First-principles data

monoclinic LiSiBO4 in Pc, #7 was studied in r2SCAN, where its maximum thickness-shear electromechanical coupling coefficient k² equals 2.2 %, its largest transverse piezoelectric stress coefficient e31,f of a film clamped in plane equals 0.36 C m⁻² and its (e31,f²/ε)_max equals 2.4 GPa.